DFT results

r2SCAN run on PtFeMnTi (Pmmm, No. 47), ε_[001] = +1.2%, uniaxial (remark: doubtful) finished: net magnetic moment = 1.2 μB/atom
PBEsol+SOC run on SnU (R-3m, No. 166), uniaxial strain ∥ [0001]: +2.4%, transverse dimensions constant finished: net magnetic moment = 0.9 μB/atom
PBEsol run on CoAg6Al (P4/mmm), +2.25% biaxial strain in the (001) plane finished: net magnetic moment = 0.0 μB/atom
HSE06 run on Ni2Pd2CoFe5 (P4/mmm, No. 123), ε_biax = -1% in the (001) plane (remark: doubtful: it relaxed to a cell whose proportions differ from the given one's by over 8%) finished: net magnetic moment = 2.1 μB/atom
r2SCAN run on Fe3CrTa4 (P4/mmm, No. 123) finished: net magnetic moment = 0.4 μB/atom
LDA run on Pt4Fe3Si (I4/mmm, No. 139) finished: net magnetic moment = 1.2 μB/atom
PBEsol+SOC run on CrRb3Te4 (I-43m, No. 217), ε_biax = -1.5% in the (001) plane (remark: doubtful: the run may have ended in a false, metastable or unconverged electronic or spin state) finished: net magnetic moment = 0.1 μB/atom
PBEsol run on PtCr (Pmma, No. 51), ε_biax = -1% in the (001) plane finished: net magnetic moment = 0.0 μB/atom
GAM run on Al5Cu4Mn (P4/mmm, No. 123), ε_biax = -1.5% in the (100) plane finished: net magnetic moment = 0.2 μB/atom
PBE+U run on Sn3In2Pd6Gd3 (Pmmn, No. 59) finished: net magnetic moment = 1.6 μB/atom
r2SCAN run on Mn4Y3Ge4 (Immm, No. 71) finished: net magnetic moment = 1.4 μB/atom
vdW-DF-cx run on PdPtRhCr (P4mm, No. 99) finished: net magnetic moment = 0.0 μB/atom